substitutional S at the Si site 2.6 Å below the Si/Ti-terminated Ti5Si3(0001) surface was studied in rev-vdW-DF2, where its vertical offset of S above the highest atoms of the clean substrate equals -2.62 Å, its displacement Δr of S from its nominal lattice site equals 0.09 Å, its d_min(S–Ti) equals 2.51 Å, its Bader effective charge of S equals -1.56 e and its Δr_max (host atoms) equals 0.10 Å.